Crystal  Symmetry  Case  Functional  Remark  Substitution energy [eV]
WTe2  -  S substituting for Te in a sheet, 1 in 24  PBEsol  -  -1.2
NiCo2O4  I41/amd  Au substituting for Ni, 1 in 4  r²SCAN  doubtful: it includes the strain energy of another functional's geometry  3.0
tetragonal CrMnAs  P4/nmm, no. 129  Mg-on-Mn substitution (MgMn), 1 of 8 replaced  r²SCAN  doubtful: it includes the strain energy of another functional's geometry  -0.6
rhombohedral Y<sub>8</sub>Ge<sub>3</sub>TeSe<sub>4</sub>  R-3m, no. 166  I-on-Se substitution (ISe) (site 1 of 2), 1 of 8 replaced  r²SCAN  -  2.8
weberite-type Na<sub>2</sub>NiGaF<sub>7</sub>  -  Pb-on-Na substitution (PbNa) (site 1 of 2), 1 of 8 replaced  r2SCAN+rVV10  not the ground state; doubtful: it includes the strain energy of another functional's geometry  4.2
Y3AlO  Pm-3m  La substituting for Y, 1 in 24  PET-MAD-S 1.6 (machine-learned potential)  -  0.1
rhombohedral Zr<sub>3</sub>NbC<sub>2</sub>N<sub>2</sub>  R-3m, no. 166  Ta-on-Nb substitution (TaNb), 1 of 4 replaced  r²SCAN  -  -0.2
1T-NbS<sub>2</sub>  -  Ni-on-Nb substitution (NiNb), 1 of 9 replaced  vdW-DF-C09  doubtful: it includes the strain energy of another functional's geometry  3.0